Within AFQMC, KInP in P-1, No. 2 is found to have an E_coh of 2.801 eV atom⁻¹.
Within AFQMC, BSeS in P-1 is found to have an E_coh of 4.160 eV atom⁻¹.
CuBSSe in I212121 was studied in AFQMC, where its E_coh equals 4.182 eV atom⁻¹.
Sb2TeSeBr2 in Pm, No. 6 was studied in AFQMC, where its E_coh equals 2.643 eV atom⁻¹.
Experiment gives CaO (Fm-3m) a cohesive energy of 1061 kJ/mol (atomization energy of the solid, per formula unit). quicklime (CaO) was studied in AFQMC, where its E_coh equals 5.511 eV atom⁻¹.
Sr2SCl2 in C2/m, No. 12 was studied in AFQMC, where its E_coh equals 4.470 eV atom⁻¹.
Within AFQMC, CaMg3C6 in Pm, No. 6 is found to have an E_coh of 5.140 eV atom⁻¹.
As measured, Si3N4 (hexagonal) has a cohesive energy of 5.93 eV per atom (atomization energy from thermochemical data at 298 K). spinel silicon nitride was studied in AFQMC, where its E_coh equals 5.963 eV atom⁻¹.
Within AFQMC, CaSO in Imm2, No. 44 is found to have an E_coh of 4.411 eV atom⁻¹.
Within AFQMC, AlSF in P3m1, No. 156 is found to have an E_coh of 4.717 eV atom⁻¹.
Si2N2O in Cmc21 was studied in AFQMC, where its E_coh equals 6.227 eV atom⁻¹.
Experimentally, MgF2 (P42/mnm) has a cohesive energy of 4.91 eV per atom (heats of formation). rutile magnesium fluoride in P42/mnm, No. 136 was studied in AFQMC, where its E_coh equals 4.995 eV atom⁻¹.